formula; system; theory; saddle-point distance R(N···H) of the bond formed in the reaction [angstrom]; TS bond length of the scissile C-H bond [angstrom]; transition-state ν_imag (lower bound) [1/cm]
AlN(10-10) with NH2 and H coadsorbed on all surface Al and N sites, respectively (one per site); "reaction N-AlMe(OiPr)* + N → N-Al(OiPr)(CH2)* + NH (hydrogen abstraction by a radical; following N-H* + AlMe2(OiPr) → N-AlMe(OiPr)* + CH4; the grafted Al is bonded to one N and one NH2 of the surface), 0.93 nm² cell"; r2SCAN+rVV10; 1.19; 1.47; 1029